DFT results

HSE06 hybrid DFT run on trigonal SbS (space group P-3m1) finished: theoretical band gap including spin-orbit coupling = 0.00 eV
HSE06 hybrid DFT run on monoclinic BaIn3Bi2 (space group C2/m) finished: theoretical band gap including spin-orbit coupling = 0.00 eV
r2SCAN meta-GGA run on orthorhombic TiCoSn (space group Pnma) finished: theoretical band gap including spin-orbit coupling = 0.00 eV
r2SCAN+rVV10 run on tetragonal BaScSb (space group I4/mmm) finished: theoretical band gap including spin-orbit coupling = 0.00 eV
HSE06 hybrid DFT run on hexagonal SrAuBi (space group P63/mmc) finished: theoretical band gap including spin-orbit coupling = 0.00 eV
r2SCAN meta-GGA run on rhombohedral Ca2Au15Sb2 (space group R-3m) finished: theoretical band gap including spin-orbit coupling = 0.00 eV
HSE06 hybrid DFT run on trigonal Y3SbP2 (space group P-3m1) finished: theoretical band gap including spin-orbit coupling = 0.00 eV
r2SCAN meta-GGA run on cubic Mn2TiSb (space group Fm-3m) finished: theoretical band gap including spin-orbit coupling = 0.00 eV
r2SCAN meta-GGA run on Sr3Au3Al2 (space group Cmcm) finished: theoretical band gap including spin-orbit coupling = 0.00 eV
r2SCAN meta-GGA run on monoclinic La3Au8Ge3 (space group C2/m) finished: theoretical band gap including spin-orbit coupling = 0.00 eV
r2SCAN meta-GGA run on monoclinic TiSn2V2S6 (space group C2/m) finished: theoretical band gap including spin-orbit coupling = 0.00 eV
HSE06 hybrid DFT run on NiSn2Te2F2 (space group P-4m2) finished: theoretical band gap including spin-orbit coupling = 0.00 eV